When ordered CrAs0.5P0.5 (Pmmn) is calculated with r²SCAN, the nearest-neighbour Cr–P distance is 2.43 Å and the nearest-neighbour Cr–As distance is 2.57 Å.

We ran r2SCAN shifted to the HSE06 gap on Ce1 O6 Pu2 (P-3m1) and found that its long-wavelength refractive index is 2.42, its ε_∞ is 5.84, its real part of the complex refractive index at 589 nm is 2.63, its birefringence in the long-wavelength limit is 0.055, its Δn(589 nm) is 0.029 and its threshold energy for direct absorption of 1 per micrometer is 2.53 eV.

When Cd3 O12 Sr1 Ti4 (Im-3) is calculated with r²SCAN, the V_zz(Sr) is 0.00 ×10²¹ V/m², the V_zz(Cd) is 19.4 ×10²¹ V/m², the EFG asymmetry (Cd) is 0.03, the V_zz(Ti) is -0.45 ×10²¹ V/m², the EFG asymmetry (Ti) is 0.00 and the modulus of the titanium nuclear quadrupole coupling e²Qq/h is 2.66 MHz.

When CaMg6ZnO8 (P4/mmm) is calculated with r2SCAN shifted to the HSE06 gap, the threshold energy for direct absorption of 1 per micrometer is 5.57 eV, the computed offset of the absorption onset above the band gap is 0.77 eV, the threshold energy for direct absorption of 10 per micrometer is 6.22 eV, the α at 589 nm (direct transitions only) is 0.00 per μm and the theoretical maximum power conversion efficiency of a 0.5 μm thick solar cell from direct absorption is 0.0 %.

We ran r²SCAN on Ba2MgAg4Al3 (P-4m2) and found that its cell volume per atom is 24 Å³ per atom.

We ran r²SCAN on Bi1 Ga3 In2 (C2/m) and found that its cell volume per atom is 26 Å³ per atom.

When ordered ScIn1.5Ga1.5 (Pmmm) is calculated with r²SCAN, the ε″ (interband, 3 eV) is 13 and the ε″ (interband, 5 eV) is 7.6.

When the 119Sn Mössbauer parameters of Co1 La1 Sn2 (Cmcm) is calculated with r²SCAN, the site-averaged isomer shift δ_IS (CaSnO3 or SnO2 reference) is 1.95 mm/s.

We ran r²SCAN on Ga1 La2 Ru1 (P2_1/m) and found that its ρ × λ (worst axis) is 21.7 ×10⁻¹⁶ Ω m².

We ran r2SCAN+U on Rb2MgNiF6 (P4/mmm) and found that its cell volume per atom is 13 Å³ per atom.

We ran r2SCAN + SOC on I2 N2 Sn1 (C2/m) and found that its spin splitting ΔE_VB is 0.00 meV, its linear-in-k valence-band spin-splitting parameter is 0.00 eV Å, its spin splitting Δ_CB is 0.00 meV and its CB spin-splitting coefficient α is 0.00 eV Å.

When H6 Ir1 Li1 Rb2 (P-3m1) is calculated with r²SCAN, the in-plane (ab) electron effective mass is 1.2 m0 and the electron effective mass along [001] is 1.1 m0.